r²SCAN+U run on magnesium iron indium oxide MgFeInO4 (#74) (remark: without LO-TO splitting) finished: highest-frequency Γ mode without LO–TO splitting = 679 1/cm
HSE06+SOC run on strontium tungsten nitride SrWN3 (#1) finished: intrinsic Seebeck coefficient at 900 K with DOS scattering = -886 μV/K